Simulation summary

compound & space group & system & theory & result \\
\hline
α-quartz SiO2 & P3221 & Se on O's site, charge +1, spin 1/2, about C1 symmetry, nucleus: Se with 2 Si at 2.28 to 2.30 Å, part of the defect and with the most spin & r²SCAN on HSE06 geometries & net unpaired spin inside the atomic Voronoi polyhedron 0.784 electrons \\
Si-terminated tetragonal MoSi$_{2}$(112) with Pt substituted for one first-layer Si atom & - & - & rev-vdW-DF2 & h_Pt above the clean-surface top atomic plane 0.06 angstrom; deviation of the platinum atom from the regular lattice position 0.49 angstrom; d$_{min}$(Pt–Si) 2.32 angstrom; d$_{min}$(Pt–Mo) 2.69 angstrom; Bader net atomic charge Q(Pt) -1.01 e; maximal displacement magnitude among host atoms 0.34 angstrom \\